At the r²SCAN level, a (131) slab of CaSc3O5 (space group Cmcm, orthorhombic) shows a specific surface energy of 1.20 J/m^2.
According to r²SCAN, the (001) surface of CaNiC (space group P42/mmc) has a specific surface energy of 1.37 J/m^2.
According to r²SCAN, a (11-2) slab of Gd2Fe3Ni7 (space group C2/m, monoclinic) has a specific surface energy of 2.05 J/m^2.
According to r²SCAN, a (001) slab of Ru2VSi (space group P4/mmm, tetragonal) has a specific surface energy of 2.28 J/m^2.
According to r²SCAN, a (01-12) slab of Cs3InV2O8 (space group P-3m1, trigonal) has a specific surface energy of 0.37 J/m^2.
At the r²SCAN level, a (10-11) slab of GaP (gallium phosphide) (space group P63/mmc, hexagonal) (remark: perhaps lowered by a distortion) shows a specific surface energy of 0.04 J/m^2. In experiments on GaP (zinc-blende, F-43m), the surface energy is 1.9 J/m² ((110) face).
According to r²SCAN, a (0001) slab of Li3BaYCd2Sb4 (space group P3m1, trigonal) has a specific surface energy of 0.39 J/m^2.
According to r²SCAN, a (111) slab of MgCoB4 (space group Pbam, orthorhombic) (ISPIN = 1) has a specific surface energy of 2.34 J/m^2.
At the r²SCAN level, a (10-1) slab of Sr2InSbO6 (space group P21/c, monoclinic) shows a specific surface energy of 1.39 J/m^2.
At the r²SCAN level, the (10-10) surface of Co3Be4B2 (space group P-62m) (no spin) shows a specific surface energy of 2.44 J/m^2.
According to r2SCAN+rVV10, a (001) slab of (ClF2)(PF6) (space group Pcca, orthorhombic) has a specific surface energy of 0.21 J/m^2.
At the r2SCAN+rVV10 level, the (102) surface of Mg2Zn2N2IBr (space group Pbca) shows a specific surface energy of 0.78 J/m^2.
At the r²SCAN level, a (21-30) slab of wurtzite gallium antimonide shows a specific surface energy of 0.50 J/m^2.
According to r²SCAN, a (011) slab of orthorhombic-II zirconia has a specific surface energy of 1.34 J/m^2. Experimentally, ZrO2 (monoclinic, P21/c) has a mean surface energy of 3.4 J/m² (surface enthalpy, anhydrous surface, averaged over facets, calorimetry on nanoparticles).
According to PBEsol, a (10-10) slab of Ti2B2C (space group P63/mmc, hexagonal) has a specific surface energy of 3.55 J/m^2.
At the r2SCAN+rVV10 level, the (001) surface of NdOCl (space group P4/nmm) shows a specific surface energy of 0.41 J/m^2.
According to r²SCAN, a (100) slab of Fe2CoNi (space group P2/m, monoclinic) has a specific surface energy of 2.37 J/m^2.
At the r2SCAN+rVV10 level, a (110) slab of GaAl4Sb5 (space group Imm2, orthorhombic) shows a specific surface energy of 0.87 J/m^2.
According to r²SCAN, a (11-20) slab of Co4Sn3Sb6S3 (space group R-3, rhombohedral) (ISPIN = 1) (remark: may be polar) has a specific surface energy of 0.92 J/m^2.
According to r2SCAN+rVV10, the (001) surface of Sm2Hg2W3O12(SO4) (space group P1) (another cut) has a specific surface energy of 0.67 J/m^2.
According to r²SCAN, a (116) slab of ScCuAl4 (space group P4/mmm, tetragonal) has a specific surface energy of 1.30 J/m^2.
At the PBEsol level, a (01-11) slab of TlAu3S2 (space group P-3m1, trigonal) shows a specific surface energy of 0.18 J/m^2.
According to r²SCAN, a (100) slab of zinc aluminate spinel (space group Fd-3m, cubic) (remark: may be polar) has a specific surface energy of 2.29 J/m^2.
According to r²SCAN, a (10-10) slab of MoO3 (molybdenum trioxide) (space group P63/m, hexagonal) has a specific surface energy of 0.22 J/m^2.
At the PBEsol level, a (331) slab of LiNi2Be (space group Fm-3m, cubic) (ISPIN = 1) shows a specific surface energy of 1.91 J/m^2.
According to r²SCAN, a (10-12) slab of Rb2BaPb2UO9 (space group P-3c1, trigonal) (remark: may be polar) has a specific surface energy of 0.86 J/m^2.
According to r2SCAN+rVV10, the (13-1) surface of Sc10O6Se9 (space group C2/m) has a specific surface energy of 0.87 J/m^2.
According to r²SCAN, a (0001) slab of YSi3O (space group P-3m1, trigonal) has a specific surface energy of 1.03 J/m^2.
According to r2SCAN+rVV10, a (110) slab of CdGa6As4Se4 (space group F-43m, cubic) has a specific surface energy of 0.75 J/m^2.
According to r2SCAN+rVV10, a (101) slab of NaGaSb4 (space group Pnma, orthorhombic) has a specific surface energy of 0.55 J/m^2.
According to r2SCAN+rVV10, a (105) slab of Ag3Au2 (space group I4/mmm, tetragonal) has a specific surface energy of 1.21 J/m^2.
According to r2SCAN+rVV10, a (101) slab of Zn2AsI (space group I-42d, tetragonal) has a specific surface energy of 0.42 J/m^2.